First-principles data

compound & case & method & remark & result \\
\hline
Ir(EtCp)(chd) adsorbed on Ir(211) precovered with 7.7 O per nm² & 1.82 nm² cell, chd: 1,3-cyclohexadiene & rev-vdW-DF2 & this method missed its lab check on clean surfaces; it binds differently on the clean surface & change in adsorption energy from the clean surface (positive if weaker) 3.03 eV \\
Cp adsorbed on Si-terminated hexagonal MoSi2(10-11) & - & rev-vdW-DF2 & - & shortest bond from adsorbate C to surface Si 1.99 Å; longest C-C bond length within the adsorbate 1.51 Å \\
HfO2:Al (6.25 cat%) in the monoclinic P21/c phase with compensating V_O on 1.56% of sites & in-plane cell vectors of the polar phase's (111) plane scaled by +1% biaxial strain, own orientation of lowest energy, one special quasi-random Hf30Al2O63 cell & HSE06 on r2SCAN+rVV10 geometries & not checked against measurements; the monoclinic phase is strongly distorted & energy relative to the polar Pca21 film -4.3 meV per formula unit \\
encounter complex in the gas-phase protolytic reaction of AlF3 with HCOOH yielding Al(HCOO)F2 and HF & multiplicity: singlet & r2SCAN-D4//ωB97X-D3(BJ) & not checked against measurements & enthalpy at 298 K relative to the separated reactants -167.7 kJ/mol \\